DFT results

With r2SCAN meta-GGA, we obtain for Ca2Pt6Ge3 (P-62m) a density of states at the Fermi level with spin-orbit coupling of 0.38 per eV per atom.
With r2SCAN meta-GGA, we obtain for NiPd7Pt4 (P-3m1) a density of states at the Fermi level with spin-orbit coupling of 1.41 per eV per atom.
With r2SCAN meta-GGA, we obtain for MgPdAuGa (Pmmm) a density of states at the Fermi level with spin-orbit coupling of 0.28 per eV per atom.
With r2SCAN meta-GGA, we obtain for YMn6Ga2Sn4 (P6/mmm) a density of states at the Fermi level with spin-orbit coupling of 0.44 per eV per atom.
Calculations on Th6CoTl2 (P-62m) with r2SCAN meta-GGA yield a density of states at the Fermi level with spin-orbit coupling of 1.05 per eV per atom.
With r2SCAN meta-GGA, we obtain for SrIr3B2 (P6/mmm) a density of states at the Fermi level with spin-orbit coupling of 0.16 per eV per atom.
With r2SCAN meta-GGA, we obtain for Pt2AgAu (C2/m) a density of states at the Fermi level with spin-orbit coupling of 0.44 per eV per atom.
Calculations on HfZr3C2S2 (P3m1) with r2SCAN meta-GGA yield a density of states at the Fermi level with spin-orbit coupling of 0.17 per eV per atom and a cohesive energy including spin-orbit coupling of 7.02 eV/atom.